Crystal; Space group; System; Theory; Remark; net spin moment [μB per atom]
Mg5MnPt6; Immm; -; GGA-PBEsol; not the ground state; 0.36
NiO4Y2; I4/mmm; same cell size and shape as La2NiO4; HISS; -; 0.00
Sr2CrTaO6; Fm-3m; spins alternating (111) planes; r²SCAN; -; 0.00
Co2CrGe; P4/mmm; -; PBEsol+SOC; -; 1.00
Co2ErZr; P4/mmm; -; HSE; -; 1.11
Co8InGeAl6; Fmmm; -; optPBE-vdW; -; 0.10
V2MnIr9; P4/mmm; -; r²SCAN; not the ground state; 0.28
C6FeMnN6Rb2; Fm-3m; +1% axial strain along [111] at fixed cross-section; r²SCAN; -; 0.06
Fe2Ni5Pd2; C2/m; under biaxial strain of +3% in the (010) plane; HSE; -; 1.27
AgCo2Cu3; P4/mmm; -; PBEsol+SOC; -; 0.56
Cr3Pt13; Amm2; -; GGA-PBEsol; not the ground state; 0.44
Co5CuAg6; Cmmm; -; HISS; -; 0.82